Computed values

At the DFT-PBEsol level, LaScBr4Cl2 (space group Pm, #6) shows a mean electronic dielectric constant ε_∞ of 4.251 and a n_∞ (orientational average) of 2.062. At the DFT-PBE level, Al4P2AsSb (space group Pmm2, #25) (remark: doubtful) shows a mean electronic dielectric constant ε_∞ of 9.646 and a n_∞ (orientational average) of 3.106. According to DFT-PBEsol, CsKGe2I6 (space group R3m, #160) (remark: doubtful) has a mean electronic dielectric constant ε_∞ of 8.951 and a n_∞ (orientational average) of 2.992. At the DFT-PBE level, Ga3Al2BP6 (space group Cm, #8) shows a mean electronic dielectric constant ε_∞ of 9.960. At the DFT-PBEsol level, K2AuAs (space group Cmcm, #63) (remark: doubtful) shows a mean electronic dielectric constant ε_∞ of 7.613 and a n_∞ (orientational average) of 2.759. According to DFT-PBEsol, SnGe5C6 (space group P31m) has a mean electronic dielectric constant ε_∞ of 8.268, a n_∞ (orientational average) of 2.876 and an extraordinary minus ordinary refractive index of 0.057. At the DFT-PBE level, MgCd4Se5 (space group R3m, #160) (remark: doubtful) shows a mean electronic dielectric constant ε_∞ of 7.317 and a n_∞ (orientational average) of 2.705. According to DFT-PBE, Li4SeS (space group P4/mmm, #123) has a mean electronic dielectric constant ε_∞ of 4.088, a n_∞ (orientational average) of 2.022 and an extraordinary minus ordinary refractive index of 0.001. At the DFT-r2SCAN level, LiCaMg3B3N6 (space group R-3m, #166) shows a mean electronic dielectric constant ε_∞ of 4.282, a n_∞ (orientational average) of 2.069 and an extraordinary minus ordinary refractive index of 0.095. At the DFT-PBEsol level, RbKAl2F8 (space group Cmmm, #65) shows a mean electronic dielectric constant ε_∞ of 2.058 and a n_∞ (orientational average) of 1.435. According to DFT-PBEsol, K4AgAuAs2 (space group C2/m, #12) (remark: doubtful) has a mean electronic dielectric constant ε_∞ of 7.510 and a n_∞ (orientational average) of 2.740. At the DFT-PBE level, K3AgCrSeO8 (space group P3m1) shows a mean electronic dielectric constant ε_∞ of 3.270, a n_∞ (orientational average) of 1.808 and an extraordinary minus ordinary refractive index of -0.050. According to DFT (LDA), MgV2O6 (space group C2/m) has a mean electronic dielectric constant ε_∞ of 5.727 and a n_∞ (orientational average) of 2.393. At the DFT-PBE level, Cs2PdHgI6 (space group I4/mmm, #139) (remark: doubtful) shows a mean electronic dielectric constant ε_∞ of 6.447 and a n_∞ (orientational average) of 2.539. At the DFT-PBEsol level, Zn4TeS3 (space group P-43m) (remark: doubtful) shows a mean electronic dielectric constant ε_∞ of 6.962. At the DFT-PBE level, vacancy-ordered double perovskite Rb2SnBr6 (space group Fm-3m, #225) shows a mean electronic dielectric constant ε_∞ of 3.268, a n_∞ (orientational average) of 1.808 and an extraordinary minus ordinary refractive index of 0.000.